Formula & Space group & System & Functional & Remark & Substitutional energy [eV] \\
\hline
C2 Si1 W1 & P63mc & Bi dopant on a Si site (Bi_Si), 1/8 substitution & r2SCAN+D3(BJ)-ATM+SOC & doubtful: it includes the strain energy of another functional's geometry & 4.27 \\
cadmium tin arsenide & R-3m & In dopant on a Sn site (In_Sn), 1/7 substitution & GGA-PBEsol & - & 0.12 \\
K2NiO2 & I4/mmm & P substituting for O, under -1% of biaxial strain in the (001) plane, 1 in 10 & GGA-PBEsol & - & 4.43 \\
Co1 Ga5 Y1 & P4/mmm & Sr dopant on an Y site (Sr_Y), 1/4 substitution & PET-OMat-S (machine-learned potential) & - & 1.57 \\